## hexagonal Au1 Ge1 Tm1 (P6₃mc, no. 186)
HISS results
computed band gap E_g: 0.00 eV

## tetragonal C1 Ga2 Ti6 (P4/mmm, no. 123)
AM05 results
computed band gap E_g: 0.00 eV

## Zr5SSe9 (P3m1), at 3 GPa
rVV10 results
computed band gap E_g: 0.00 eV

## 2H-YCuO₂ (P6₃/mmc, no. 194), (101̄0) plane strained biaxially by +2.4%, remaining dimensions unchanged
evGW0@r2SCAN results
computed band gap E_g: 3.96 eV
observed: unstrained YCuO2 (phase not stated): optical gap 3.5 eV

## Mo2As3 (C2/m)
r²SCAN results
computed band gap E_g: 0.00 eV

## triclinic C₂₀H₈F₂Mn₂O₈S₂ (P1̄, no. 2)
r²SCAN results
computed band gap E_g: 2.28 eV

## rhombohedral Ag2 Cl6 Li1 P1 (R3, no. 146)
HSE06+D3 results
computed band gap E_g: 4.45 eV

## tetragonal As1 Ba1 Mn1 (P4/nmm, no. 129), pressurized to 4.5 GPa
HSEsol results
remark: doubtful: it relaxed to a cell whose proportions differ from the given one's by over 8%
computed band gap E_g: 0.00 eV